Calculated properties

When GaAlAsSb (Pmm2) is calculated with PET-OMat-S (machine-learned potential), the atomic volume is 27 Å^3/atom.
When Ru2Ir3Ag (P4/mmm) is calculated with DFT-HSE06, the bulk modulus K is 281 GPa.
When CaGeSe2 (Pm) is calculated with MACE-MPA-0 (machine-learned potential), the bulk modulus K is 39 GPa.
When Zr2N (I41/amd) ((001) biaxial strain, ε = +1.5%) is calculated with PET-OMat-S (machine-learned potential), the lowest optical phonon frequency at Γ (imaginary shown as negative) is 158.1 cm⁻¹.